Zn-substituted wurtzite BeO (41.7% cation-site substitution), no applied stress, one SQS realization with cell contents Be28Zn20O48
functional: r²SCAN
remark: not checked against measurements
longitudinal bulk acoustic wave velocity along the c axis, open circuit: 8.56 km s⁻¹

In-substituted wurtzite Al0.67Sc0.33N (12.5% cation-site substitution), no applied stress, one SQS realization with cell contents Al26Sc16In6N48
functional: HSE
longitudinal bulk acoustic wave velocity along the c axis, open circuit: 8.02 km s⁻¹

wurtzite AlN alloyed with In at 16.7% of cation sites, where In-containing and In-free basal cation planes alternate, unstrained Al40In8N48 supercell
functional: GGA-PBEsol
longitudinal bulk acoustic wave velocity along the c axis, open circuit: 9.38 km s⁻¹

B-substituted wurtzite Al0.67Sc0.33N (16.7% cation-site substitution), (0001) epitaxial film, -1% biaxial strain, alloy modeled by one Al24Sc16B8N48 SQS
functional: GGA-PBEsol
remark: not checked against measurements
longitudinal bulk acoustic wave velocity along the c axis, open circuit: 8.38 km s⁻¹

wurtzite AlN with Lu on 8.33% of the cation sites, (0001) film at -1% biaxial strain, one quasi-random Al44Lu4N48 cell
functional: r2SCAN+rVV10
remark: not checked against measurements
longitudinal bulk acoustic wave velocity along the c axis, open circuit: 9.59 km s⁻¹

Cd-substituted wurtzite ZnS (25% cation-site substitution), no applied stress, one SQS realization with cell contents Zn36Cd12S48
functional: r2SCAN+rVV10
remark: not checked against measurements
longitudinal bulk acoustic wave velocity along the c axis, open circuit: 5.57 km s⁻¹

Ga0.75Sc0.25N (wurtzite), O content 6.25% of anion sites, compensating cation vacancies 2.08% of cation sites, no applied stress, one SQS realization with cell contents Ga35Sc12N45O3
functional: r²SCAN
remark: not checked against measurements
longitudinal bulk acoustic wave velocity along the c axis, open circuit: 7.18 km s⁻¹

Sc-substituted wurtzite GaN (8.33% cation-site substitution), (0001) epitaxial film, -1% biaxial strain, alloy modeled by one Ga44Sc4N48 SQS
functional: DFT-LDA
remark: not checked against measurements
longitudinal bulk acoustic wave velocity along the c axis, open circuit: 7.97 km s⁻¹